Computed values

As$_{2}$O$_{3}$, substitutional Si on the As site (site 2 of 2) in a sheet, on 1 of 8 sublattice sites
functional: DFT-LDA
remark: doubtful
ionization energy: 4.80 eV